First-principles data

monolayer HfSe₃ stacked on monolayer BiTeI by HSE06 with r²SCAN's spin-orbit shift -> calculated energy gap of BiTeI 1.17 eV, calculated energy gap of HfSe₃ 1.05 eV
β-Al0.25In0.5Ga1.25O3/β-Al0.75In0.5Ga0.75O3 on β-Al0.25In0.5Ga1.25O3(010) by a dielectric-dependent hybrid + spin-orbit coupling (remark: this method failed a lab check: barrier for holes) -> valence band offset ΔEv (positive if lower in β-Al₀.₇₅In₀.₅Ga₀.₇₅O₃) 0.0697 eV
interface of GaAs with In₀.₁₂₅Al₀.₃₁₂₅Ga₀.₅₆₂₅As₀.₅P₀.₄₃₇₅Sb₀.₀₆₂₅, strained to GaAs (001) by HSE06 + spin-orbit coupling -> conduction band offset ΔEc (positive if lower in GaAs) 0.318 eV, valence band offset ΔEv (positive if lower in In₀.₁₂₅Al₀.₃₁₂₅Ga₀.₅₆₂₅As₀.₅P₀.₄₃₇₅Sb₀.₀₆₂₅) 0.176 eV, calculated energy gap of GaAs 1.30 eV
orthorhombic Rb₂PtS₂(011)/cubic Ge(111) interface by r²SCAN+rVV10 with HSE06 band edges -> valence band offset ΔEv (positive if lower in Ge) -0.792 eV, conduction band offset ΔEc (positive if lower in Ge) 0.947 eV